First-principles data

compound	symmetry	system	theory	theoretical bandgap energy [eV]
Sc3Y2N5	R-3m	-1.5% biaxial strain in the (10-10) plane	DFT-LDA	0.00